{"formula": "hydroxylated monoclinic-phase ZrO2(-111) at 4.5 bridging OH per nm²", "case": "reaction O-H* + O-Zr(NEt2)3* → (O)2Zr(NEt2)2* + HNEt2 (later ligand exchange; following O-H* + Zr(NEt2)4 → O-Zr(NEt2)3* + HNEt2; the grafted Zr is bonded to two O of the surface), 1.33 nm² supercell", "xc": "r²SCAN+rVV10", "saddle-point distance R(H···N) of the bond formed in the reaction [Å]": 1.39, "TS bond length of the scissile O-H bond [Å]": 1.16, "transition-state Zr-N bond length, shorter of the two bonds broken [Å]": 2.27, "interatomic Zr-N distance at the TS for the longer of two bonds that break [Å]": 3.29, "lower bound for the imaginary frequency ν‡ at the saddle point [cm-1]": 842}
{"formula": "Si2H6* + F* → SiH3SiH2* + HF* on Mo(321) (10.8 F/nm² precoverage)", "case": "surface cell area 1.11 nm²", "xc": "harmonic transition-state theory on rev-vdW-DF2", "remark": "this method missed its lab check on clean surfaces' barriers; an adsorbed state may be short-lived; the barrier may be far too high, as the path may not begin at the reactant's lowest pose", "lg(k_rev/s⁻¹) at 300 °C, site-normalised, unit coverages": -0.7}
{"formula": "a P vacancy near the interface of Al2O3 on In-terminated InP(001)", "case": "4.9 Å into the InP from interface 2, the lower cation-terminated (001) face of InP against Al2O3, at a site bonded to 4 In", "xc": "HSE06 hybrid DFT", "remark": "one site in one model", "net spin magnetic moment in charge state 0 [μB]": 1, "d(In–In), shortest across the vacancy in the 0 charge state [Å]": 3.29, "maximum Hirshfeld spin moment on a single atom (In), charge state 0 [μB]": 0.21}
{"formula": "HfN (hafnium nitride)", "sg": "Fm-3m, #225", "case": "Pd impurity, chemical potentials bounded by the elemental phases or spontaneous vacancy formation, competing compounds not considered", "xc": "RPBE on r²SCAN geometries", "remark": "the same calculation in r2SCAN missed its lab check", "Hf-rich equilibrium activation enthalpy of diffusion via V_Hf, with its most stable site as the zero of energy [eV]": 3.52, "Hf-rich equilibrium activation enthalpy of diffusion via V_N, with its most stable site as the zero of energy [eV]": 3.04, "N-rich equilibrium activation enthalpy of diffusion via V_Hf, with its most stable site as the zero of energy [eV]": 2.76, "N-rich equilibrium activation enthalpy of diffusion via V_N, with its most stable site as the zero of energy [eV]": 5.34}
{"formula": "formation of [Cd(C2H4NO2)2(H2O)2] and 2 H2O from [Cd(C2H4NO2)(H2O)4]⁺ and C2H4NO2⁻ in aqueous solution", "case": "ligand, in any protonation state: glycinate", "xc": "ωB97M-V/C-PCM//B3LYP-D4 with no outer waters", "remark": "the same calculation in ωB97M-V/SMD missed its lab check", "lg K for complex formation at 25 °C": 13.5}
{"formula": "Rh(100) + 27.9 F/nm² (adsorbed on the bare surface)", "case": "1.15 nm² surface cell", "xc": "r²SCAN+rVV10", "remark": "a rebuilt layer, which a real surface needn't reach; from a provisional projection; its electronic state is in doubt; r2SCAN+rVV10's magnetism here may be an artefact", "pre-modification mean ICOHP of the Rh-Rh back bonds that survive, at surface Rh that becomes bonded to 1 added F [eV]": -1.19, "ICOHP_avg,after of retained Rh–Rh back bonds for surface Rh coordinated by 1 added F [eV]": -1.22}
{"formula": "In-Ga-O in the amorphous phase (In:Ga at. ratio 1:2)", "case": "O atom (bonded to 3 Ga; 2.70 Å from the defect) at interstitial H (charge -1; as a hydroxyl; nearest metals Ga at 2.4 Å, In at 2.8 Å, Ga at 2.9 Å, Ga at 3.1 Å and Ga at 3.4 Å)", "xc": "r2SCAN meta-GGA", "remark": "such values missed their lab check; a learned potential made the glass; metals trap two of the electrons, and in HSE06 such forms are almost never as stable as charge +1", "C_Q(¹⁷O) [MHz]": 5.39, "quadrupole asymmetry parameter η": 0.34}
{"formula": "CH3CH2CH2CH2* dissociation into CH3CH2CH2CH* + H* on ScSi(010) (Sc/Si termination, c < a < b setting)", "xc": "harmonic transition-state theory on optB88-vdW//rev-vdW-DF2", "remark": "the same calculation in rev-vdW-DF2 missed its lab check on barriers", "log10(k_f/s⁻¹) at 200 °C": -3.1, "log10(k_f/s⁻¹) at 300 °C": -0.3, "log10(k_f/s⁻¹) at 400 °C": 1.7, "lg(k_rev/s⁻¹) at 300 °C, site-normalised, unit coverages": 4.8}